Calculated properties

crystal, system, functional, remark, result
amorphous GeSe, "reaction Ge-Se + HF → Ge-F + H-Se of one molecule with one Ge-Se bond, at one 2.55 Å bond picked for a low transition state, with the attacked Ge bonded to 2 Se, and the leaving Se to 2 Ge at an angle of 107° to the bond, in the product", r2SCAN+rVV10, a learned potential made the glass; the attacked bond doesn't fully break, Bader charge of the attacked Ge 0.99 e; Bader charge of the leaving Se -0.23 e; Bader charge of the molecule's F -0.79 e; Bader charge of the transferred H 0.01 e
amorphous phase of GeO2, "reaction Ge-O + HBr → Ge-Br + H-O of one molecule with one Ge-O bond, single representative site in the absence of the molecule, bond length 1.74 Å, bond angle 127° at O, nearest neighbors 4 O for the attacked Ge and 2 Ge for the leaving O", r2SCAN+rVV10, a learned potential made the glass, Bader charge of the attacked Ge 2.51 e; Bader charge of the leaving O -1.25 e